Computed values

* NiPd3Se8 [C2/m]: r2SCAN+rVV10 lightness in the CIE L*a*b* color space 86, CIE a* -2, colour coordinate b* 2, chroma in the CIE L*a*b* colour space 2
* Sr2Au3Al4Sn [P-4m2]: r2SCAN spectral reflectance R(λ) at 450 nm 51 %, spectral reflectance R(λ) at 550 nm 53 %, spectral reflectance R(λ) at 633 nm 60 %, spectral reflectance R(λ) at 650 nm 61 %